First-principles data

Compound; Space group; Theory; Result
Sc6TeO12; R-3, no. 148; r2SCAN; elastic constant (C15) 14.3 GPa
Cr2Tl2AsS6; C2/m, no. 12; r2SCAN shifted to the HSE06 gap; "refractive index at 589 nm (at 38° from c) 3.87; refractive index at 589 nm (at 23° from a) 4.03; refractive index at 589 nm (along b) 4.16"